DFT results

formula, system, method, remark, C_Q(⁶⁷Zn) [MHz]
amorphous InGaZnO4 of low density (5.53 g/cm³), "Zn atom (bonded to 4 O; 4.00 Å from the defect) at an O vacancy holding one H (charge +1; as H on metal; the missing O was bonded to 1 In, 1 Ga and 1 Zn; nearest metals Ga at 1.7 Å, Zn at 2.0 Å, In at 2.3 Å, Ga at 2.8 Å and Ga at 3.3 Å)", LAK on r2SCAN geometries, such values missed their lab check; a learned potential made the glass; includes a lasting rearrangement of the glass, 40.7